Calculated properties

a photodiode's simulation (drift-diffusion, with HSE06's gap and AMSET on r²SCAN's bands) predicts that LiO$_{2}$Tb (Pnma, no. 62) (remark: for evenly absorbed light, since the calculation absorbs none) has a saturation photocurrent density of 5436.8 A/cm².